{"compound": "Mo", "space_group": "Im-3m", "system": "Zn on Mo's site at the 1/2⟨111⟩ screw dislocation, Burgers vector 1/2⟨111⟩, line along ⟨111⟩, one defect per 8.1 Å of line", "method": "DFT-PBEsol", "remark": "the same calculation in r2SCAN missed its lab check in other metals", "dislocation binding energy Eb (Eb > 0 means attraction) [eV]": 0.57}
{"compound": "SiOCH model surface of methylated a-SiO₂ (2.8 Si-CH₃/nm², 1.4 OH/nm²)", "system": "RuO4 adsorbed on a full inhibitor layer of acetic acid (bound by AcOH + OH* → C2H3O2* + H2O; 0.7 per nm²), 1.45 nm² cell, gas at 10 Pa", "method": "transition-state theory on r²SCAN+rVV10", "remark": "not checked against measurements; one patch of a glass that a learned potential made; the slab may have a lower form; with estimated vibrations", "lg θeq for molecular adsorption at 250 °C, with no reactions considered": -6.4}
{"compound": "gas-phase reaction SnH3(NH2) → SnH2 + NH3", "method": "transition-state theory on ωB97M(2)//PBE0-D3(BJ)", "remark": "not checked against measurements", "lg(k∞/s⁻¹) at T = 200 °C": -10.2, "lg(k∞/s⁻¹) at T = 300 °C": -6.1, "lg(k∞/s⁻¹) at T = 400 °C": -3.2}
{"compound": "tetragonal (P42/nmc) Hf0.5Zr0.5O2 with Ce on 12.5% of the cation sites", "system": "clamped to the polar phase's (111) plane at +2% biaxial strain, in its own lowest orientation, one quasi-random Hf14Zr14Ce4O64 cell", "method": "r²SCAN+rVV10", "remark": "this method missed its lab check; the tetragonal cell is distorted, and is tetragonal only on average", "tr(ε^S)/3 (static, relative)": 32.4, "strain-clamped static relative permittivity normal to the film, c axis at about 55° to the normal": 29.8, "smallest principal static relative permittivity, strain-clamped": 21.9, "intermediate principal component of the static permittivity tensor (clamped)": 35.4, "maximum principal static dielectric constant, strain-clamped": 40.0}